{"compound": "orthorhombic Hf3 Pt2 Si3", "space_group": "Cmcm", "method": "SevenNet-0 (machine-learned potential)", "bulk modulus K [GPa]": 163}
{"compound": "O2 Zr1", "system": "nanosheet", "method": "LDA", "mean nearest-neighbour distance [Å]": 2.082, "vertical distance between the top and bottom atoms [Å]": 1.887, "length of lattice vector a [Å]": 3.215, "⟨d⟩ from the O site to its 3 NNs [Å]": 2.082}
{"compound": "hexagonal C1 Ca1 F1 K1 O3", "space_group": "P6̄m2", "system": "with the lattice vectors of KSrCO₃F", "method": "GGA-PBE", "wavenumber of the lowest-lying optical phonon at the Brillouin zone centre (negative if imaginary) [cm-1]": -95.01, "mean electronic dielectric constant ε∞": 2.299, "mean long-wavelength refractive index": 1.516, "birefringence (ne − no)": -0.131}
{"compound": "monoclinic N4 Pb2 Si1", "space_group": "Pm", "method": "GGA-PBEsol", "volume per atom [Å^3/atom]": 14.8}